Calculated properties

[PET-MAD, harmonic, on a structure that the potential relaxed and DFT didn't] PdSi6 (Cmcm): lowest zone-center optical phonon frequency (MLIP, imaginary shown as negative) = 15 1/cm, MLIP highest zone-center phonon frequency without the non-analytical correction = 508 1/cm, lowest phonon frequency at cell-doubling wavevectors from a machine-learning potential (negative if imaginary) = 7 1/cm, most negative phonon frequency (MLIP, 0 if no imaginary modes) = 0 1/cm, highest phonon wavenumber calculated with a machine-learning force field = 508 1/cm, MLIP-predicted mean phonon wavenumber = 301 1/cm
[PET-MAD, harmonic, on a structure that the potential relaxed and DFT didn't] Sr₂SbF (P4/nmm, no. 129): lowest zone-center optical phonon frequency (MLIP, imaginary shown as negative) = 53 1/cm, MLIP highest zone-center phonon frequency without the non-analytical correction = 304 1/cm, lowest phonon frequency at cell-doubling wavevectors from a machine-learning potential (negative if imaginary) = 26 1/cm, most negative phonon frequency (MLIP, 0 if no imaginary modes) = 0 1/cm, highest phonon wavenumber calculated with a machine-learning force field = 346 1/cm, MLIP-predicted mean phonon wavenumber = 137 1/cm
[PET-MAD, harmonic, on a structure that the potential relaxed and DFT didn't] ScTa₆Ge (Cmcm, no. 63): lowest zone-center optical phonon frequency (MLIP, imaginary shown as negative) = 26 1/cm, MLIP highest zone-center phonon frequency without the non-analytical correction = 216 1/cm, lowest phonon frequency at cell-doubling wavevectors from a machine-learning potential (negative if imaginary) = 13 1/cm, most negative phonon frequency (MLIP, 0 if no imaginary modes) = 0 1/cm, highest phonon wavenumber calculated with a machine-learning force field = 221 1/cm, MLIP-predicted mean phonon wavenumber = 127 1/cm
[PET-OMat, harmonic, on a structure that the potential relaxed and DFT didn't] KCu₂Cl₄F (P1̄, no. 2): lowest zone-center optical phonon frequency (MLIP, imaginary shown as negative) = 32 1/cm, MLIP highest zone-center phonon frequency without the non-analytical correction = 449 1/cm, lowest phonon frequency at cell-doubling wavevectors from a machine-learning potential (negative if imaginary) = 13 1/cm, most negative phonon frequency (MLIP, 0 if no imaginary modes) = 0 1/cm, highest phonon wavenumber calculated with a machine-learning force field = 449 1/cm, MLIP-predicted mean phonon wavenumber = 161 1/cm
[PET-MAD, harmonic, on a structure that the potential relaxed and DFT didn't] YNbCo (P4/nmm, no. 129): lowest zone-center optical phonon frequency (MLIP, imaginary shown as negative) = 95 1/cm, MLIP highest zone-center phonon frequency without the non-analytical correction = 246 1/cm, lowest phonon frequency at cell-doubling wavevectors from a machine-learning potential (negative if imaginary) = -33 1/cm, most negative phonon frequency (MLIP, 0 if no imaginary modes) = -33 1/cm, highest phonon wavenumber calculated with a machine-learning force field = 260 1/cm
[PET-MAD, harmonic, on a structure that the potential relaxed and DFT didn't] Ti₂Se₅ (P2₁/m, no. 11): lowest zone-center optical phonon frequency (MLIP, imaginary shown as negative) = 47 1/cm, MLIP highest zone-center phonon frequency without the non-analytical correction = 337 1/cm, lowest phonon frequency at cell-doubling wavevectors from a machine-learning potential (negative if imaginary) = 21 1/cm, most negative phonon frequency (MLIP, 0 if no imaginary modes) = 0 1/cm, highest phonon wavenumber calculated with a machine-learning force field = 338 1/cm, MLIP-predicted mean phonon wavenumber = 161 1/cm
[PET-MAD, harmonic, on a structure that the potential relaxed and DFT didn't] InIrO (R3̄, no. 148): lowest zone-center optical phonon frequency (MLIP, imaginary shown as negative) = 8 1/cm, MLIP highest zone-center phonon frequency without the non-analytical correction = 619 1/cm, lowest phonon frequency at cell-doubling wavevectors from a machine-learning potential (negative if imaginary) = 4 1/cm, most negative phonon frequency (MLIP, 0 if no imaginary modes) = 0 1/cm, highest phonon wavenumber calculated with a machine-learning force field = 619 1/cm, MLIP-predicted mean phonon wavenumber = 232 1/cm
[a learned potential, harmonic, on a structure that the potential relaxed and DFT didn't] CsClO4 (P63): lowest zone-center optical phonon frequency (MLIP, imaginary shown as negative) = 35 1/cm, MLIP highest zone-center phonon frequency without the non-analytical correction = 1146 1/cm, lowest phonon frequency at cell-doubling wavevectors from a machine-learning potential (negative if imaginary) = 15 1/cm, most negative phonon frequency (MLIP, 0 if no imaginary modes) = 0 1/cm, highest phonon wavenumber calculated with a machine-learning force field = 1180 1/cm, MLIP-predicted mean phonon wavenumber = 434 1/cm
[a learned potential, harmonic, on a structure that the potential relaxed and DFT didn't] CaAu₃BiF₂ (P2₁/m, no. 11): lowest zone-center optical phonon frequency (MLIP, imaginary shown as negative) = 3 1/cm, MLIP highest zone-center phonon frequency without the non-analytical correction = 460 1/cm, lowest phonon frequency at cell-doubling wavevectors from a machine-learning potential (negative if imaginary) = 1 1/cm, most negative phonon frequency (MLIP, 0 if no imaginary modes) = 0 1/cm, highest phonon wavenumber calculated with a machine-learning force field = 467 1/cm, MLIP-predicted mean phonon wavenumber = 158 1/cm
[PET-MAD, harmonic, on a structure that the potential relaxed and DFT didn't] YGa₃N₄ (Cmc2₁, no. 36): lowest zone-center optical phonon frequency (MLIP, imaginary shown as negative) = 23 1/cm, MLIP highest zone-center phonon frequency without the non-analytical correction = 776 1/cm, lowest phonon frequency at cell-doubling wavevectors from a machine-learning potential (negative if imaginary) = 11 1/cm, most negative phonon frequency (MLIP, 0 if no imaginary modes) = 0 1/cm, highest phonon wavenumber calculated with a machine-learning force field = 776 1/cm, MLIP-predicted mean phonon wavenumber = 380 1/cm
[PET-MAD, harmonic, on a structure that the potential relaxed and DFT didn't] In₂SnO₅ (P1̄, no. 2): lowest zone-center optical phonon frequency (MLIP, imaginary shown as negative) = 71 1/cm, MLIP highest zone-center phonon frequency without the non-analytical correction = 801 1/cm, lowest phonon frequency at cell-doubling wavevectors from a machine-learning potential (negative if imaginary) = 52 1/cm, most negative phonon frequency (MLIP, 0 if no imaginary modes) = 0 1/cm, highest phonon wavenumber calculated with a machine-learning force field = 807 1/cm, MLIP-predicted mean phonon wavenumber = 341 1/cm
[PET-MAD, harmonic, on a structure that the potential relaxed and DFT didn't] GeWO5 (P-1): lowest zone-center optical phonon frequency (MLIP, imaginary shown as negative) = 31 1/cm, MLIP highest zone-center phonon frequency without the non-analytical correction = 1016 1/cm, lowest phonon frequency at cell-doubling wavevectors from a machine-learning potential (negative if imaginary) = 15 1/cm, most negative phonon frequency (MLIP, 0 if no imaginary modes) = 0 1/cm, highest phonon wavenumber calculated with a machine-learning force field = 1039 1/cm, MLIP-predicted mean phonon wavenumber = 412 1/cm
[PET-MAD, harmonic, on a structure that the potential relaxed and DFT didn't] Rb5ZnGeBr3 (P21/m): lowest zone-center optical phonon frequency (MLIP, imaginary shown as negative) = 5 1/cm, MLIP highest zone-center phonon frequency without the non-analytical correction = 272 1/cm, lowest phonon frequency at cell-doubling wavevectors from a machine-learning potential (negative if imaginary) = 3 1/cm, most negative phonon frequency (MLIP, 0 if no imaginary modes) = 0 1/cm, highest phonon wavenumber calculated with a machine-learning force field = 272 1/cm, MLIP-predicted mean phonon wavenumber = 78 1/cm
[PET-OMat, harmonic, on a structure that the potential relaxed and DFT didn't] Ba₂FeCrO₅ (P6̄m2, no. 187): lowest zone-center optical phonon frequency (MLIP, imaginary shown as negative) = -112 1/cm, MLIP highest zone-center phonon frequency without the non-analytical correction = 844 1/cm, lowest phonon frequency at cell-doubling wavevectors from a machine-learning potential (negative if imaginary) = -117 1/cm, most negative phonon frequency (MLIP, 0 if no imaginary modes) = -117 1/cm, highest phonon wavenumber calculated with a machine-learning force field = 844 1/cm
[PET-MAD, harmonic, on a structure that the potential relaxed and DFT didn't] BaZnTi2N4 (Pc): lowest zone-center optical phonon frequency (MLIP, imaginary shown as negative) = 54 1/cm, MLIP highest zone-center phonon frequency without the non-analytical correction = 929 1/cm, lowest phonon frequency at cell-doubling wavevectors from a machine-learning potential (negative if imaginary) = 32 1/cm, most negative phonon frequency (MLIP, 0 if no imaginary modes) = 0 1/cm, highest phonon wavenumber calculated with a machine-learning force field = 929 1/cm, MLIP-predicted mean phonon wavenumber = 354 1/cm
[PET-OMat, harmonic, on a structure that the potential relaxed and DFT didn't] CuWF8 (P-1): lowest zone-center optical phonon frequency (MLIP, imaginary shown as negative) = 3 1/cm, MLIP highest zone-center phonon frequency without the non-analytical correction = 723 1/cm, lowest phonon frequency at cell-doubling wavevectors from a machine-learning potential (negative if imaginary) = -14 1/cm, most negative phonon frequency (MLIP, 0 if no imaginary modes) = -14 1/cm, highest phonon wavenumber calculated with a machine-learning force field = 732 1/cm